Calculated properties

formula  functional  result
P-3m1 CaMg2N2(0001) on P63mc InN(0001)A  r²SCAN+rVV10  interface dipole potential -0.75 eV
Pm-3m FeCo(110) on I4mm Pb2ZrTiO6(100) [perovskite (110)]  r²SCAN+rVV10  interface dipole potential 2.01 eV
Mo2N (101) (I4_1/amd)/VS4 (11-1) (C2/c) interface  r²SCAN+rVV10  interface dipole potential -0.97 eV
NaNO3 (0001) (R-3c)/ZnSiO3 (100) (C2/c) interface  r²SCAN+rVV10  interface dipole potential 0.74 eV
Pm-3m VRh3(111) on I41/amd NbBO4(110)  r²SCAN+rVV10  interface dipole potential -1.35 eV
V8N (100) (P4_2/mnm)/LaAsTe (001) (Pnma) interface  r²SCAN+rVV10  interface dipole potential 0.29 eV
Bi2Se3/InSe van der Waals heterostructure  r²SCAN+rVV10  interface dipole energy 0.008 eV
AgInSe2 (110) (I-42d)/Sb2TeSe2 (0001) (R3m) interface  r²SCAN+rVV10  interface dipole potential 0.28 eV
Pmmn Ag3Sn(100) on P6322 SrTa4O11(11-20)  r²SCAN+rVV10  interface dipole potential 0.33 eV
P21 Te2O5(001) on C2/m MgV2O6(001)  r²SCAN+rVV10  interface dipole potential 0.13 eV
PdS2/PtTe2 van der Waals heterostructure  r²SCAN+rVV10  interface dipole energy 0.017 eV
Sm (0001) (P6_3/mmc)/GaF3 (0001) (R-3c) interface  r²SCAN+rVV10  interface dipole potential -2.81 eV
Ni3Sn4 (100) (C2/m)/CaMoO4 (101) (I4_1/a) interface  r²SCAN+rVV10  interface dipole potential 1.30 eV
TmAu (110) (Pm-3m)/Y3Al5O12 (110) (Ia-3d) interface  r²SCAN+rVV10  interface dipole potential 1.27 eV
Ge4As2Te7 (0001) (R-3m)/SnSb2Te4 (0001) (R-3m) interface  r²SCAN+rVV10  interface dipole potential 0.16 eV
InPO4 (011) (Cmcm)/HfO2 (010) (Pbca) interface  r²SCAN+rVV10  interface dipole potential 0.89 eV
R3m BaTiO3(11-20) on Fm-3m CdO(100)  r²SCAN+rVV10  interface dipole potential 1.00 eV
Co2FeAl (110) (Fm-3m)/Mg2GeO4 (110) (Fd-3m) interface  r²SCAN+rVV10  interface dipole potential 0.07 eV
InAs (111)A (F-43m)/MgB4 (100) (Pnma) interface  r²SCAN+rVV10  interface dipole potential 0.43 eV
Mo0.25W0.75Te2/SnS van der Waals heterostructure  r²SCAN+rVV10  interface dipole energy -0.038 eV
P63/mmc NiAs(10-11) on Pnnm InS(100)  r²SCAN+rVV10  interface dipole potential -0.66 eV
SiGe (110) (F-43m)/HoNiSb (110) (F-43m) interface  r²SCAN+rVV10  interface dipole potential 1.26 eV
MgSiAs2 (001) (I-42d)/AlInP2 (001) (P-4m2) [zincblende (100)] interface, coincidence cell 3  r²SCAN+rVV10  interface dipole energy -0.29 eV
TeO2/BiOI van der Waals heterostructure  r²SCAN+rVV10  interface dipole energy 0.006 eV
SnS/BiClTe van der Waals heterostructure  r²SCAN+rVV10  interface dipole energy -0.001 eV
Th (111) (Fm-3m)/LaP (100) (Fm-3m) interface  r²SCAN+rVV10  interface dipole potential 0.17 eV
Mg2GeO4 (110) (Fd-3m)/TiNiSn (110) (F-43m) interface  r²SCAN+rVV10  interface dipole potential -0.05 eV
SiB3 (010) (Imma)/BaF2 (110) (Fm-3m) interface  r²SCAN+rVV10  interface dipole potential 2.86 eV
InN (10-10) (P6_3mc)/AlN (10-10) (P6_3mc) interface  r²SCAN+rVV10  interface dipole energy 0.27 eV
ZrSi2 (001) (Cmcm)/LiNbO3 (11-20) (R3c) interface  r²SCAN+rVV10  interface dipole potential 0.23 eV
R3c BiAlO3(11-20) on P42/mnm MgF2(100)  r²SCAN+rVV10  interface dipole potential -2.09 eV
CdZnTe2 (100) (P-4m2) [zincblende (110)]/LaYO3 (001) (Pnma) interface  r²SCAN+rVV10  interface dipole potential 1.13 eV